When CuBe₂Al (Fm3̄m) is calculated with r2SCAN meta-GGA, the ρ is 4.25 g cm⁻³, the crystal binding energy relative to isolated atoms is 3.67 eV/atom and the total DOS at the Fermi energy is 0.245 per eV per atom. When ThB₂C (R3̄m) is calculated with r2SCAN+rVV10, the ρ is 8.94 g cm⁻³, the formation energy with respect to competing phases is -8 meV atom⁻¹, the crystal binding energy relative to isolated atoms is 7.27 eV/atom and the total DOS at the Fermi energy is 0.17 per eV per atom. Measurements on K2ThO3 (monoclinic, Li2TiO3 type, C2/c) find a density of 5.4 g/cm³ (experimental density). When K₂ThO₃ (C2/m) is calculated with r2SCAN meta-GGA, the ρ is 5.33 g cm⁻³, the formation energy with respect to competing phases is -85 meV atom⁻¹ and the crystal binding energy relative to isolated atoms is 5.51 eV/atom. When rock-salt LuTe (Fm-3m) is calculated with r2SCAN+rVV10, the ρ is 9.35 g cm⁻³, the formation energy with respect to competing phases is 62 meV atom⁻¹, the crystal binding energy relative to isolated atoms is 4.81 eV/atom and the total DOS at the Fermi energy is 0.53 per eV per atom.